Simulation summary

Al2SnTe [I-42d] / r2SCAN meta-GGA / static k value 13.5
ZrSn2GeO8 [I-4] / r2SCAN meta-GGA / static k value 27.5
yttrium monoaluminate (YAlO3) [Imma, No. 74], uniaxial strain ∥ [100]: -3%, transverse dimensions constant / r2SCAN meta-GGA / static k value 18.0; vs measured: unstrained YAlO3 (Pnma): static permittivity 15.7 (at 10 GHz)
ScLuO3 [P-6m2, No. 187] / r2SCAN+D3(BJ) / static k value 11.5
KTlBa2Br6 [R3] / r2SCAN meta-GGA / static k value 6.8
vacancy-ordered double perovskite rubidium hexachlorostannate(IV) [Fm-3m, No. 225] / DFT-LDA / static k value 6.6
CsCaScF6 [P-6, No. 174] / GGA-PBEsol / static k value 13.1
NiAs-type magnesium telluride [P63/mmc, No. 194] / r2SCAN meta-GGA / static k value 18.4; vs measured: MgTe (β, wurtzite, P63mc): static permittivity 6.1
K3RbCl4F4 [Amm2, No. 38] / GGA-PBEsol / static k value 8.3
KB3S5 [P1, No. 1] / GGA-PBEsol / static k value 6.8
BeZn3SeTe3 [Amm2, No. 38] / r2SCAN meta-GGA / static k value 9.8
ScIn2N3 [P-3m1], -1.5% biaxial strain in the (0001) plane / GGA-PBEsol (remark: doubtful) / static k value 36.1
chalcopyrite magnesium silicon arsenide, under 2 GPa pressure / GGA-PBEsol (remark: doubtful) / static k value 12.3
CsCl3 [R-3m, No. 166] / r2SCAN meta-GGA / static k value 8.4
orthorhombic zinc germanium dinitride / r2SCAN meta-GGA / static k value 10.0
K2CaCl4 [C2/m, No. 12], +2% equibiaxial strain in (010) / r2SCAN meta-GGA / static k value 6.2